Co at the Σ27 (115) symmetric tilt grain boundary (tilt axis [1$\bar{1}$0]) in fcc Cu, Cu-site substitution, d = 1.0 Å from the GB plane, GB area per solute 1.00 nm²
functional: r2SCAN meta-GGA
remark: this method missed its lab check
segregation energy relative to a substitutional site in bulk Cu (negative = favorable segregation): 0.07 eV